{"compound": "Cd2GeSe4", "space_group": "I-42m", "system": "neutral antisite Ge on the Cd sublattice (Ge_Cd), supercell size: 35 atoms, reference: pure elements", "method": "PBEsol", "formation energy E_f [eV]": 1.48}
{"compound": "Y4Rh3Pd", "space_group": "P4/mmm", "system": "neutral Pd vacancy (V_Pd), 32-site supercell", "method": "HISS", "electronic density of states near the Fermi level (within about 0.4 eV) [states/eV per atom]": 0.422}
{"compound": "MgPb2Sn2Se5", "space_group": "Imm2", "system": "neutral Sn vacancy (V_Sn) (site 2 of 2), supercell size: 30 atoms, reference: pure elements", "method": "PET-MAD-S 1.6 (machine-learned potential)", "formation energy E_f [eV]": 0.61}
{"compound": "GdZnAsO", "space_group": "P4/nmm", "system": "(100) face, film thickness 5.9 Å", "method": "PBEsol", "average distance from each atom to its closest neighbor [Å]": 2.302, "film thickness measured between the outermost atomic centers [Å]": 4.402, "shortest interatomic distance d_min [Å]": 2.143}
{"compound": "MgTiGa2", "space_group": "P4/mmm", "system": "Al substituting for Mg, 1 in 8", "method": "MS-B86bl", "remark": "doubtful: it includes the strain energy of another functional's geometry", "substitution energy [eV]": -0.22}
{"compound": "Hf3CrAl3Ge2", "space_group": "P31m", "system": "neutral Hf self-interstitial (Hf_i), 27-site supercell", "method": "PBEsol+DMFT", "largest paramagnetic-state d-shell local moment at long times [Bohr magnetons]": 0.742, "highest instantaneous on-site magnetic moment of the d electrons [Bohr magnetons]": 2.076}
{"compound": "Mg3AuZn8", "space_group": "Cm", "system": "neutral Au-on-Zn antisite (site 3 of 4), 36-atom cell, from the pure elements", "method": "PBEsol", "formation energy E_f [eV]": -0.81}
{"compound": "Ag2UF8", "space_group": "I4/mmm", "method": "r2SCAN", "volume per atom [Å³/atom]": 16.0}
{"compound": "ordered Ga0.5Al0.5Sb", "space_group": "Pmn21", "method": "r2SCAN", "volume per atom [Å³/atom]": 29.1}
{"compound": "Nb5Ir4Pd", "space_group": "P4/mmm", "system": "(101) face, film thickness 11.2 Å", "method": "SOGGA", "work function [eV]": 4.17}
{"compound": "GaBN2", "space_group": "P3m1", "system": "(11-20) face, film thickness 7.2 Å", "method": "mTASK", "electron affinity (EA) [eV]": 1.73}
{"compound": "Hf3NbAl8", "space_group": "Cm", "method": "PBEsol", "electronic density of states near the Fermi level (within about 0.4 eV) [states/eV per atom]": 0.420}
{"compound": "Mg2C3", "space_group": "C2/m", "system": "P substituting for C (5-fold site), 1 in 24", "method": "HSE06", "remark": "doubtful: it includes the strain energy of another functional's geometry", "substitution energy [eV]": 1.24}
{"compound": "CoCu3Al6", "space_group": "P3m1", "system": "(11-20) face, film thickness 8.1 Å", "method": "HISS", "calculated band gap [eV]": 0.00}
{"compound": "ScVP2O8", "space_group": "C2/m", "method": "revPBE0", "calculated band gap [eV]": 4.21}
{"compound": "HfPt2SSe5", "space_group": "P3m1", "method": "r²SCAN+D3(BJ)", "cell parameter a [Å]": 3.695, "length of lattice vector c [Å]": 16.86}
{"compound": "SrMg2InSn", "space_group": "I4mm", "system": "(100) face, film thickness 9.3 Å", "method": "HSE06", "remark": "doubtful: it includes the strain energy of another functional's geometry", "surface energy [J/m²]": 0.80}
{"compound": "LuBiO4", "space_group": "P2/c", "method": "r2SCAN", "calculated band gap [eV]": 0.98}
{"compound": "RhAg7", "space_group": "Fm-3m", "system": "Zn-on-Ag substitution (Zn_Ag) (next to 12 Ag), 3.57% Zn substitution", "method": "HSE06", "electronic density of states near the Fermi level (within about 0.4 eV) [states/eV per atom]": 0.290}
{"compound": "Y2Ir3Zn", "space_group": "R-3m", "system": "Mn substituting for Ir, 1 in 12", "method": "r²SCAN+rVV10", "electronic density of states near the Fermi level (within about 0.4 eV) [states/eV per atom]": 0.659, "spin polarization near EF [%]": -6.08, "total magnetic moment per cell [Bohr magnetons]": 3.718, "largest single-site spin moment (m_max) [Bohr magnetons]": 3.650}
{"compound": "A15 V3Pd", "system": "Ca-on-vanadium substitution (Ca_V), 1 out of 24", "method": "BEEF-vdW", "remark": "doubtful: it includes the strain energy of another functional's geometry", "substitution energy [eV]": 2.27}
{"compound": "Ti2VMo5", "space_group": "I4/mmm", "method": "optB88-vdW", "electronic density of states near the Fermi level (within about 0.4 eV) [states/eV per atom]": 1.033}
{"compound": "Ca2Fe2Ge2N", "space_group": "C2/m", "system": "(010) surface, 9.8 Å film", "method": "r2SCAN", "surface energy [J/m²]": 1.61}
{"compound": "MgSc2In", "space_group": "Cmcm", "system": "neutral antisite Sc on the In sublattice (Sc_In), 32-site supercell", "method": "SG4", "electronic density of states near the Fermi level (within about 0.4 eV) [states/eV per atom]": 0.970}